{"compound": "tetragonal Pb2ZrTaO6", "space_group": "P4/mmm", "system": "at 12 GPa", "method": "GGA-PBEsol", "atomic volume [A^3/atom]": 13.0}